First-principles data

Sn4S6TeSe (space group P3m1, no. 156) by HSE06+D3(BJ) (remark: doubtful: it includes the strain energy of another functional's geometry) -> Sn2S3Se–Sn2S3Te mixing energy (P-3m1 endmembers as reference) 3.958 meV/atom